Calculated properties

At the r²SCAN on HSE06 geometries level, N on O's site next to N on O's site in HfZrO4 (Pc) (polar orthorhombic phase, Hf and Zr in alternate (001) planes, charge +1, spin 1/2, on the O site with 1 Hf and 2 Zr at a mean 2.11 Å and the O site with 1 Hf and 2 Zr at a mean 2.11 Å, about C1 symmetry, nucleus: N with 1 N at 1.36 Å, 1 Zr at 2.06 Å and 1 Hf at 2.16 Å, part of the defect and with the most spin) shows a ¹⁴N nuclear quadrupole coupling constant of -4.38 MHz and a site spin magnetisation (Voronoi-cell integration) of 0.542 electrons.
At the HSE level, a cobalt interstitial in cubic gallium monoarsenide (charge +1, spin 1, about Td symmetry, nucleus: As with 4 Ga at 2.45 to 2.46 Å, 6.34 Å from the atom with the most spin, mean of 24 alike) (remark: the isotropic part lacks core polarization; in a test radical the isotropic part was over 25% off the all-electron value) shows a ⁷⁵As hyperfine principal component A_1 (ordered by increasing magnitude) of 1.21 MHz, a ⁷⁵As hyperfine principal component A_2 (ordered by magnitude) of 1.26 MHz and a ⁷⁵As A-tensor principal value A_3 (ordered by increasing magnitude) of 1.89 MHz.